We ran r2SCAN+rVV10 on C2H6 adsorbed on θ-TaN(0001), with a full layer of NH in the places of the next N (coverage 1.12 per nm², intact) (remark: an idealized termination) and found that its deformation energy of the surface is 0.00 eV, its deformation energy of the adsorbate is 0.00 eV, its interaction energy of the deformed adsorbate and surface is -0.24 eV and its nonlocal dispersion term of the adsorption energy is -0.18 eV.
We ran r2SCAN+rVV10 on hexafluoroacetylacetone (enol) adsorbed on bare RuO2(110) (coverage 0.85 per nm², intact) (remark: the slab's magnetism is unchecked; the slab's magnetism is probably much exaggerated; at best metastable, as a reacted form is lower in r2SCAN+rVV10) and found that its deformation energy of the surface is 0.63 eV, its deformation energy of the adsorbate is 3.10 eV, its interaction energy of the deformed adsorbate and surface is -6.17 eV and its nonlocal dispersion term of the adsorption energy is -0.80 eV.